Calculated properties

Compound  Space group  Case  Theory  Remark  Result
Tm$_6$ZnSb$_2$  P-62m  face: (0 0 1)  r²SCAN  -  weighted surface energy of the Wulff shape 1.07 J/m2; percentage of total facet area from the dominant form in the equilibrium morphology 39 %; ECS flatness 1; elongation of the crystal's equilibrium form 1.1; degree of sphericity of the equilibrium crystal habit 0.97; nanoparticle formation energy (size 5 nm) -0.481 eV/atom
HfPt$_4$  P4/m  -  r²SCAN  -  weighted surface energy of the Wulff shape 2.02 J/m2; ECS flatness 1; elongation of the crystal's equilibrium form 1.04; degree of sphericity of the equilibrium crystal habit 0.93; nanoparticle formation energy (size 5 nm) -0.656 eV/atom
NaTa$_4$Sb$_2$  I4/mmm  -  r2SCAN+rVV10  -  weighted surface energy of the Wulff shape 0.95 J/m2; percentage of total facet area from the dominant form in the equilibrium morphology 52 %; ECS flatness 2.44; elongation of the crystal's equilibrium form 1; degree of sphericity of the equilibrium crystal habit 0.77; nanoparticle formation energy (size 5 nm) -0.047 eV/atom
Ac$_5$Si$_4$  Pnma  -  r²SCAN  -  weighted surface energy of the Wulff shape 0.83 J/m2; percentage of total facet area from the dominant form in the equilibrium morphology 21 %; ECS flatness 1.07; elongation of the crystal's equilibrium form 1.06; nanoparticle formation energy (size 5 nm) -0.431 eV/atom
KLi$_2$VSi$_4$O$_{12}$  C2  -  r²SCAN  -  weighted surface energy of the Wulff shape 0.53 J/m2; percentage of total facet area from the dominant form in the equilibrium morphology 68 %
SbB$_7$O$_{12}$  P-1  -  r²SCAN  with most of the surface rearranged  weighted surface energy of the Wulff shape 0.29 J/m2; percentage of total facet area from the dominant form in the equilibrium morphology 39 %; ECS flatness 1.47; elongation of the crystal's equilibrium form 1.5; degree of sphericity of the equilibrium crystal habit 0.77; nanoparticle formation energy (size 5 nm) -2.342 eV/atom
SnGe6As  P-3m1  -  r2SCAN+rVV10  -  weighted surface energy of the Wulff shape 0.54 J/m2; percentage of total facet area from the dominant form in the equilibrium morphology 64 %; ECS flatness 3.38; elongation of the crystal's equilibrium form 1; degree of sphericity of the equilibrium crystal habit 0.71; nanoparticle formation energy (size 5 nm) 0.134 eV/atom
VPt3  Pm-3m  -  r²SCAN  -  weighted surface energy of the Wulff shape 2.05 J/m2; percentage of total facet area from the dominant form in the equilibrium morphology 61 %; ECS flatness 1; elongation of the crystal's equilibrium form 1; degree of sphericity of the equilibrium crystal habit 0.93; nanoparticle formation energy (size 5 nm) -0.279 eV/atom